First-principles data

| Compound | Space group | Case | Method | Remark | Result |
|---|---|---|---|---|---|
| tetragonal calcium tungstate | I4₁/a, #88 | - | r2SCAN+D3(BJ) | - | highest zone-centre vibration of the computed cell 928.5 cm⁻¹ |
| rhombohedral ordered In₀.₇₅Al₀.₂₅As₀.₇₅Sb₀.₂₅ | R3m, #160 | - | HSE06 | - | volume 28.6 Å³/atom |
| trigonal Al₃N₂Sb | P3m1, #156 | cell parameters taken from Al₃N₂As | HSE06 | - | calculated band gap 0.00 eV |
| tetragonal WPt₅Al₄ | P4/mmm, #123 | - | PBEsol | - | bulk modulus 226 GPa |
| ZnIn2Se4 | P-42m | +2% biaxial strain in the (001) plane | HSE06 | without LO-TO splitting | highest zone-center phonon frequency 207 cm-1 |
| InGaTe | P3m1 | +2% uniaxial strain along [0001], other dimensions held | r2SCAN+SOC | - | density of states within about 0.2 eV of the Fermi level 0.308 states/eV per atom; mean Fermi velocity 8.320 10⁵ m/s; energy relative to the unstrained cell 1.858 meV/atom; uniaxial stress, positive in tension 1.009 GPa |
| triclinic AuGaTe₂ | P1, #1 | - | r2SCAN+D3(BJ) | - | formation energy -0.20 eV/atom |
| cubic LiTiPtAl | F4̄3m, #216 | - | LMBJ | doubtful | hole mass (harmonic mean over directions) 1.187 m_e |
| orthorhombic FrK₃F₄ | Cmmm, #65 | - | r2SCAN+SOC | - | formation energy -2.84 eV/atom |
| Ba2CdWO6 | I4/m | - | PBEsol | - | mean electron effective mass 1.92 m_e |
| Ga4AlAsSb4 | R3m | - | HSE06 | - | volume 27.8 Å³/atom |
| orthorhombic B₅N₃As₂ | Imm2, #44 | - | PBEsol | - | bulk modulus 217 GPa |